Simulation summary

With r2SCAN+U, we obtain for BaCo2V2O8 [I41/acd] (T/K = 300) a median free path (heat carriers) of 21 nm, a median speed (heat carriers) of 2.5 km/s and a median lifetime (heat carriers) of 7.9 ps.
Calculations on Gd2ZnTiO6 [P21/c] (at 600 K) with r2SCAN yield a median free path (heat carriers) of 16 nm, a median speed (heat carriers) of 2.7 km/s and a median lifetime (heat carriers) of 4.7 ps.
With r2SCAN+U, we obtain for Mg2NbMoO6 [R3] (at 300 K) a median free path (heat carriers) of 52 nm, a median speed (heat carriers) of 3.9 km/s and a median lifetime (heat carriers) of 10 ps.
With r2SCAN, we obtain for karrooite (MgTi2O5) (T/K = 300) a median free path (heat carriers) of 64 nm, a median speed (heat carriers) of 4.3 km/s and a median lifetime (heat carriers) of 11 ps.
Calculations on CrP2O8 [C2/c] (T/K = 600) with r2SCAN yield a median free path (heat carriers) of 6.7 nm, a median speed (heat carriers) of 3.2 km/s and a median lifetime (heat carriers) of 1.9 ps.
Calculations on Mn3B4 [Immm] (T/K = 300) with r2SCAN yield a median free path (heat carriers) of 190 nm, a median speed (heat carriers) of 4.8 km/s and a median lifetime (heat carriers) of 37 ps.
Calculations on NiFe2(PO4)2 [P21/c] (T/K = 300) with r2SCAN+U yield a median free path (heat carriers) of 36 nm, a median speed (heat carriers) of 3.1 km/s and a median lifetime (heat carriers) of 9.7 ps.
Calculations on Sr2SnN2 [Cmce] (T/K = 600) with r2SCAN yield a median free path (heat carriers) of 17 nm, a median speed (heat carriers) of 2.6 km/s and a median lifetime (heat carriers) of 6.4 ps.